Computed values

Q: What does BEEF-vdW give for HfSn2Te6 (P-3m1) (-1% equibiaxial strain in (0001))?
A: The density of states within about 0.2 eV of the Fermi level is 0.360 states/eV per atom, the energy relative to the unstrained cell is 1.749 meV/atom and the mean in-plane stress, positive in tension is -0.735 GPa.

Task: estimate the WC result for BaZnIn3 (I-4m2).
Answer: density of states within about 0.2 eV of the Fermi level 0.362 states/eV per atom

Q: What does revTPSS give for TiNi4Cu (F-43m) (in the unit cell of ScNi4Cu) (remark: doubtful)?
A: The density of states within about 0.2 eV of the Fermi level is 0.658 states/eV per atom.

Q: What does r2SCAN give for MgLu3O (Pm-3m) (remark: doubtful)?
A: The density of states within about 0.2 eV of the Fermi level is 0.475 states/eV per atom.

Task: estimate the OFR2 result for CoMn3Ni4 (P4/mmm) ([110] axis strained by +2.4%, remaining dimensions unchanged) (remark: not the ground state).
Answer: density of states within about 0.2 eV of the Fermi level 1.163 states/eV per atom, spin polarisation near the Fermi level 20.03 % and largest spin moment on one atom 2.117 μB

Task: estimate the vdW-DF result for BaGa4 (I4/mmm).
Answer: density of states within about 0.2 eV of the Fermi level 0.321 states/eV per atom

Q: What does OFR2 give for γ-Nb4N3?
A: The density of states within about 0.2 eV of the Fermi level is 0.391 states/eV per atom.

Task: estimate the r2SCAN result for IrZn6 (Fm-3m).
Answer: density of states within about 0.2 eV of the Fermi level 0.294 states/eV per atom

Q: What does WC give for HfTa2N (P4/nmm)?
A: The density of states within about 0.2 eV of the Fermi level is 0.668 states/eV per atom.

Q: What does HISS give for NbFe4 (I4/mmm) (remark: doubtful: it relaxed to a cell whose proportions differ from the given one's by over 8%)?
A: The density of states within about 0.2 eV of the Fermi level is 0.302 states/eV per atom, the spin polarisation near the Fermi level is -19.37 % and the largest spin moment on one atom is 3.216 μB.

Task: estimate the PBEsol result for NbAu (P4/mmm).
Answer: density of states within about 0.2 eV of the Fermi level 0.874 states/eV per atom, mean Fermi velocity 5.280 10⁵ m/s, shear modulus (Hill average) 72.65 GPa, Young's modulus (Hill average) 194.3 GPa, elastic constant C11 271.5 GPa and elastic constant C12 126.7 GPa

Q: What does PBEsol give for NbNi2 (Cmcm) (+1.6% biaxial strain in the (001) plane, other dimensions held)?
A: The density of states within about 0.2 eV of the Fermi level is 0.774 states/eV per atom, the energy relative to the unstrained cell is 10.35 meV/atom and the mean in-plane stress, positive in tension is 7.636 GPa.

Task: estimate the HSE12s+SOC result for Ti2Se (P4/nmm).
Answer: density of states within about 0.2 eV of the Fermi level 0.509 states/eV per atom

Task: estimate the r2SCAN result for Nb5VMo2 (C2) (-4.5% axial strain in the [100] direction).
Answer: density of states within about 0.2 eV of the Fermi level 0.900 states/eV per atom, energy relative to the unstrained cell 13.09 meV/atom and uniaxial stress, positive in tension -7.579 GPa

Q: What does r²SCAN+SOC give for Al4N3Sb (P3m1) (under an applied pressure of 3 GPa)?
A: The density of states within about 0.2 eV of the Fermi level is 0.115 states/eV per atom.

Task: estimate the r²SCAN+SOC result for TaHfVN3 (P-6).
Answer: density of states within about 0.2 eV of the Fermi level 0.318 states/eV per atom

Task: estimate the MS2 result for LiBeP (P-6m2).
Answer: density of states within about 0.2 eV of the Fermi level 0.061 states/eV per atom

Q: What does HSE06 give for copper dialuminide (CuAl2) (P2/m)?
A: The density of states within about 0.2 eV of the Fermi level is 0.260 states/eV per atom.

Q: What does r2SCAN give for MnPt5 (P4/mmm) (remark: not the ground state)?
A: The density of states within about 0.2 eV of the Fermi level is 1.026 states/eV per atom, the spin polarisation near the Fermi level is 29.27 % and the largest spin moment on one atom is 4.074 μB.

Task: estimate the v2-sregTM result for Zr5Zn (P-62m) (shear strain of +0.75% between the [1-100] and [11-20] directions).
Answer: density of states within about 0.2 eV of the Fermi level 0.950 states/eV per atom

Task: estimate the r²SCAN-L result for YNi3Ga2 (Cmmm).
Answer: density of states within about 0.2 eV of the Fermi level 0.754 states/eV per atom

Experimentally, HfN (Fm-3m) has a shear modulus of 141 GPa (isotropic average). Experimentally, HfN (fcc, Fm-3m) has a Young's modulus of 530 GPa.
Task: estimate the r2SCAN result for HfN (P63/mmc).
Answer: density of states within about 0.2 eV of the Fermi level 0.251 states/eV per atom, mean Fermi velocity 5.367 10⁵ m/s, shear modulus (Hill average) 175.4 GPa, Young's modulus (Hill average) 436.6 GPa, elastic constant C11 564.0 GPa and elastic constant C12 160.8 GPa

Q: What does LDA+SOC give for 1T-TaS2 (P-3m1)?
A: The density of states within about 0.2 eV of the Fermi level is 0.456 states/eV per atom and the mean Fermi velocity is 5.718 10⁵ m/s.

Task: estimate the PBEsol result for InCu3O2 (R-3m) (under an applied pressure of 10 GPa).
Answer: density of states within about 0.2 eV of the Fermi level 0.139 states/eV per atom, Drude plasma energy (mean over directions) 2.680 eV, Drude plasma energy (in the basal plane) 2.982 eV, Drude plasma energy (along c) 1.939 eV, resistivity times mean free path, ρλ (mean over directions) 39.59 10⁻¹⁶ Ω m² and resistivity times mean free path, ρλ (in the basal plane) 33.08 10⁻¹⁶ Ω m²